DFT results

Formula & Symmetry & Method & Average volume per atom [Å3/atom] \\
\hline
Pt2As & I4/mmm & r2SCAN & 17.3 \\
Zn5HfV5BO21 & P1 & r²SCANh & 11.8 \\
Al4SbSiTe3 & C2/m & r²SCAN+D4 & 29.8 \\
KZr6C4Te4 & P2/m & r²SCAN+rVV10 & 20.9 \\